Simulation summary

formula  symmetry  system  functional  result
PdNi5 (10-10) surface  P-62m  7.5 Å film  GGA-PBEsol  ⟨dNN⟩ 2.387 Å; slab thickness d between the centres of the outermost atoms 6.046 Å; smallest interatomic separation 2.344 Å
CuClI  C2/m  2D sheet, 1 layer  r2SCAN+D3(BJ)  ⟨dNN⟩ 2.402 Å; thickness between the outermost atoms 3.580 Å; unit-cell parameter a 3.430 Å; lattice parameter b 7.192 Å